At the DD-PBE0 on HSE06 geometries level, an antimony substitutional on nitrogen (SbN) in beta-Si<sub>3</sub>N<sub>4</sub> (charge +1, spin 1/2, on the N site with 3 Si at a mean 1.74 Å, about Cs symmetry) (remark: this charge is never the stable one) shows a N↑ − N↓ summed over all N atoms of 0.42 electrons, a N↑ − N↓ summed over all Sb atoms of 0.36 electrons and a N↑ − N↓ summed over all Si atoms of 0.21 electrons. At the PBEsol on HSE06 geometries level, an oxygen–vacancy defect pair (ON–VSi) in sinoite (Si<sub>2</sub>N<sub>2</sub>O) (charge 0, spin 1/2, about C1 symmetry) shows a N↑ − N↓ summed over all N atoms of 0.86 electrons, a N↑ − N↓ summed over all O atoms of 0.08 electrons and a N↑ − N↓ summed over all Si atoms of 0.06 electrons.